DFT results

Ba3Al2Si2 (Immm, No. 71), neutral Al vacancy (VAl), calculated in a cell of 35 atoms by GGA-PBEsol -> density of states within about 0.4 eV of the Fermi level 0.561 states/eV per atom
TaTiP2 (P4/mmm, No. 123) by LDA -> density of states within about 0.4 eV of the Fermi level 0.609 states/eV per atom
HfWO4 (Cmmm, No. 65), W-site Ta (TaW), substituted fraction x = 1/4 by GGA-PBEsol -> density of states within about 0.4 eV of the Fermi level 0.515 states/eV per atom
LaPd2Sb2 (P4/nmm), K substituting for La, 1 in 6 by LDA -> density of states within about 0.4 eV of the Fermi level 0.416 states/eV per atom
ordered Hf0.5Ti0.5N (P4/nmm, No. 129), N-site C (CN) (next to 5 Hf and 1 Ti), 6.25% C doping by r²SCAN -> density of states within about 0.4 eV of the Fermi level 0.359 states/eV per atom
ordered Hf0.5Zr0.5N (C2/m, No. 12) by MS2 -> density of states within about 0.4 eV of the Fermi level 0.312 states/eV per atom
ordered Ta0.5Nb0.5N (Pmma, No. 51) by r²SCAN -> density of states within about 0.4 eV of the Fermi level 0.159 states/eV per atom
PdSe2 (Pa-3, No. 205), Se-site Sb (SbSe), 12.5% Sb doping by PW91 -> density of states within about 0.4 eV of the Fermi level 0.542 states/eV per atom
NbWS2Se2 (P-6m2, No. 187), W-site Bi (BiW), substituted fraction x = 1/4 by GFN1-xTB (tight binding) (remark: doubtful: it relaxed to a cell whose proportions differ from the given one's by over 8%) -> density of states within about 0.4 eV of the Fermi level 0.673 states/eV per atom
LiAg2 (P-3m1, No. 164) by revTPSS -> density of states within about 0.4 eV of the Fermi level 0.277 states/eV per atom
Li (Im-3m, No. 229), La on a lattice site (LaLi), substituted fraction x = 1/54 by PW91 -> density of states within about 0.4 eV of the Fermi level 0.523 states/eV per atom
Co3NiSi8 (Pm-3m), neutral Si-on-Co antisite, 24-atom cell by GGA-PBEsol -> density of states within about 0.4 eV of the Fermi level 0.249 states/eV per atom
body-centered cubic Ta by r²SCAN -> density of states within about 0.4 eV of the Fermi level 1.260 states/eV per atom
LaMo6S8 (R-3, No. 148), neutral S interstitial (S_i), calculated in a cell of 30 atoms by vdW-DF-C09 (remark: doubtful) -> density of states within about 0.4 eV of the Fermi level 0.273 states/eV per atom
PtCdGa (F-43m) by GGA-PBEsol -> density of states within about 0.4 eV of the Fermi level 0.411 states/eV per atom
HfZr4Ti2N7 (Cm) by r²SCAN -> density of states within about 0.4 eV of the Fermi level 0.358 states/eV per atom
beta-Nb2N by GGA-PBEsol -> density of states within about 0.4 eV of the Fermi level 0.430 states/eV per atom
ordered TiSi0.5Ge0.5 (C2/m, No. 12), neutral antisite Si on the Ti sublattice (SiTi), calculated in a cell of 28 atoms by r²SCAN+rVV10 -> density of states within about 0.4 eV of the Fermi level 0.542 states/eV per atom
Pd5InAs (P4/mmm, No. 123), neutral antisite In on the As sublattice (InAs), calculated in a cell of 28 atoms by GGA-PBE -> density of states within about 0.4 eV of the Fermi level 0.261 states/eV per atom
Ba2CuO2Te (P4/mmm, No. 123), neutral O vacancy (VO), calculated in a cell of 24 atoms by PBE+D3(BJ) (remark: doubtful) -> density of states within about 0.4 eV of the Fermi level 0.276 states/eV per atom
Zr2TiNiSi4 (Pm), Ga substituting for Si (10-fold site), 25% Ga by r²SCAN+rVV10 -> density of states within about 0.4 eV of the Fermi level 0.494 states/eV per atom
K4Sb3 (Cmcm, No. 63) by PBE+D3(BJ) -> density of states within about 0.4 eV of the Fermi level 0.339 states/eV per atom
NaLiAu2Ge2 (Imm2, No. 44), neutral Na vacancy (VNa), calculated in a cell of 24 atoms by GGA-PBEsol -> density of states within about 0.4 eV of the Fermi level 0.320 states/eV per atom
A15 Nb3Ge (Pm-3n) by r²SCAN+rVV10 (remark: doubtful: the average over energy may be far from the value at the Fermi level itself, and can even change the other way) -> density of states within about 0.4 eV of the Fermi level 1.026 states/eV per atom